Computed values

We ran HSE12s on a (100)-oriented surface of YZnRhGe2 (I-4m2, no. 119) (t_film = 6.0 Å) (remark: doubtful: it includes the strain energy of another functional's geometry) and found that its surface formation energy is 1.5 J m-2.
When a neutral Zn vacancy in CaLa2Zn (P4mm, no. 99) (32 atoms per supercell, pure elements as reference) is calculated with r2SCAN+D3(BJ)-ATM+SOC (remark: doubtful: it includes the strain energy of another functional's geometry), the defect formation enthalpy ΔH_f is 0.9 eV.
When a neutral As vacancy (site 5 of 8) in In5Ga3As8 (Pm, no. 6) (32-atom host supercell) is calculated with HSE06 (remark: doubtful), the total spin magnetic moment of the cell is 0.250 Bohr magnetons and the highest spin magnetic moment among all atomic sites is 0.033 Bohr magnetons.
When a (11-20)-oriented surface of RbCrSe2 (R-3m, no. 166) (t_film = 7.6 Å) is calculated with PBEsol (remark: doubtful: the gap is so narrow that the bands may be crossed or inverted), the calculated band gap is 0.0 eV.
We ran PBEsol on ScZrSe3 (P-6c2, no. 188) and found that its ΔE_f is -1.5 eV/atom.
When Li2UN2 (P-3m1) is calculated with HSE12s, the total magnetic moment per atom is 0.4 Bohr magnetons per atom.
We ran HSE06 on a (10-10)-oriented surface of ZrTiSn (P-62m, no. 189) (t_film = 19.3 Å) and found that its work function is 3.7 eV.
When B substituting for C in Ni6Zn2C (P4/mmm) (1 in 4) is calculated with HSEsol, the DOS within ~0.4 eV of E_F is 0.278 states/eV per atom.
We ran PBEsol on TiNbGe (P4/nmm, no. 129) (remark: without LO-TO splitting) and found that its highest optical phonon frequency at Γ is 377 cm⁻¹.
When a Br dopant on a Se site (site 3 of 5) in NbMo3S3Se5 (Cm, no. 8) (1 out of 10) is calculated with r2SCAN+D3(BJ)+SOC (remark: doubtful: it includes the strain energy of another functional's geometry), the substitution energy E_sub is 0.6 eV.
When Ge substituting for Ga in Hf2Cu2Ga (P4/mbm) (1 in 6) is calculated with HSE06 (remark: doubtful: it includes the strain energy of another functional's geometry), the substitution energy E_sub is -0.2 eV.
When Te substituting for Nb in wolframite-type ScNbO4 (P2/c) (1 in 4) is calculated with HSE06, the lattice parameter a is 4.804 Å, the cell length b is 5.700 Å, the cell length c is 5.132 Å, the average distance from the impurity site to the 6 nearest atoms is 2.039 Å and the ΔV_atom/V_atom is 1.293 %.